Computed values

compound; system; theory; remark; segregation energy from the same sort of site in bulk NiAl (negative if bound) at the most stable site [eV]
Σ9 (221) symmetric tilt grain boundary about the [11̄0] axis in CsCl-type NiAl with Zn in place of Ni; with 1.35 solute atoms per square nanometre; r²SCAN; "not checked against measurements; a lower structure may exist"; -0.81